| Compound | Space group | System | experiment | Method | Remark | Result |
|---|---|---|---|---|---|---|
| ZrPt2S2Se4 | C2/m | - | - | r²SCAN+rVV10 | - | E_f -0.8 eV/atom |
| trigonal In2Al4P3As3 | P3m1 | (0001) biaxial strain, ε = +2% | - | PET-OMAD-S (machine-learned potential) | without LO-TO splitting | highest-frequency Γ mode without LO–TO splitting 439 1/cm |
| NaTl2NbSe4 | I-42m | - | - | DFT (PBEsol) | - | V/N 28 A^3/atom |
| GaAlPSb | Pmm2 | - | - | r²SCAN+SOC | - | V/N 24 A^3/atom |
| AlN | F-43m | +3.6% shear strain between [001] and [110] | - | DFT-LDA | - | min. optical phonon freq. at Γ (imag. as negative) 651.2 1/cm |
| tetragonal AuAlSe2 | I-42d | - | - | DFT (PBEsol) | - | E_f -0.4 eV/atom |
| monoclinic Rb2PdF2IBr | Pm | - | - | DFT (PBEsol) | - | Voigt–Reuss–Hill shear modulus 5.22 GPa; aggregate Young's modulus Y (VRH) 13.82 GPa; highest zone-center phonon frequency of the computed cell 411.9 1/cm; mixing enthalpy with respect to Pmm2 Rb2PdF2Br2 and Pmm2 Rb2PdF2I2 -1.342 meV atom⁻¹; ν_H 0.325; isotropic aggregate V_P 2.139 km s⁻¹ |
| orthorhombic Zr2Ti3VO2 | Imm2 | - | - | PET-OMat-S (machine-learned potential) | - | Voigt–Reuss–Hill shear modulus 52.20 GPa; aggregate Young's modulus Y (VRH) 138.4 GPa; highest zone-center phonon frequency of the computed cell 480.8 1/cm; mixing enthalpy with respect to Cmmm ZrTi2O and Cmmm ZrV2O -8.893 meV atom⁻¹; ν_H 0.326; isotropic aggregate V_P 5.968 km s⁻¹ |
| Al2AsSb | Pmm2 | - | - | PET-MAD-S 1.6 (machine-learned potential) | - | V/N 26 A^3/atom |
| TaPtAl | F-43m | on the lattice of TaPtGa | - | DFT-LDA | - | computed bandgap energy 0.5 eV |
| monoclinic MoSeTe | Pm | - | - | DFT-LDA | - | direction-averaged hole mass m_h (harmonic mean) 1.327 mₑ |
| rhombohedral Zr2VAl3 | R-3m | -1.2% [0001] uniaxial strain | - | HSE06 hybrid DFT | - | D(E) averaged from about 0.2 eV below to about 0.2 eV above E_F 0.411 states/eV per atom; spin polarisation near the Fermi level 12.79 %; maximum local spin moment 1.983 Bohr magnetons |
| cubic MnPd7 | Fm-3m | - | - | r2SCAN meta-GGA | not the ground state; doubtful: two programs disagree under PBEsol | magnetic moment 0.8 μB/atom |
| tetragonal HfTiN2O | I4mm | - | - | WC | - | V/N 16 A^3/atom |
| orthorhombic ordered Ga0.75Al0.25As0.25Sb0.75 | Pmm2 | (100) biaxial strain, ε = +1.2% | - | DFT (PBEsol) | - | min. optical phonon freq. at Γ (imag. as negative) 52.44 1/cm |
| stannite copper cadmium tin sulfide | I-42m | +1.2% [001] uniaxial strain | unstrained Cu2CdSnS4 (I-42m): band gap = 1.37 eV | HSE06 hybrid DFT | - | computed direct gap E_g,dir 1.216 eV; E_strained − E_unstrained 0.420 meV atom⁻¹; uniaxial tensile stress (negative in compression) 0.531 GPa |
| monoclinic LaLu2F3At6 | Cm | - | - | MS2 | - | computed bandgap energy 2.3 eV |
| tetragonal Ca3W2As6 | I4/mmm | - | - | r2SCAN meta-GGA | - | D(E) averaged from about 0.4 eV below to about 0.4 eV above E_F 0.538 states/eV per atom |
| tetragonal Fr2BaCl4 | I4/mmm | - | - | HISS | - | electron band mass 0.43 mₑ |
| tetragonal Mo3Ru | P4/mmm | - | - | r2SCAN meta-GGA | - | V/N 15 A^3/atom |
| NbCuAg | P63/mmc | - | - | r²SCAN-L | - | D(E) averaged from about 0.4 eV below to about 0.4 eV above E_F 0.386 states/eV per atom; mixing enthalpy with respect to P6/mmm NbCu2 and P6/mmm NbAg2 37.94 meV atom⁻¹ |
| tetragonal Li4OBrI | I4mm | - | - | DFT (PBEsol) | - | bulk modulus 29 GPa |
| LiHfPtIn | F-43m | - | - | DFT-LDA | - | computed direct gap E_g,dir 1.851 eV |
| tetragonal CuMnAs | P4/nmm | biaxially strained by -3% in the (001) plane, cell otherwise fixed | - | r2SCAN meta-GGA | not the ground state; doubtful: it relaxed to a cell whose proportions differ from the given one's by over 8%; without LO-TO splitting | highest-frequency Γ mode without LO–TO splitting 233 1/cm |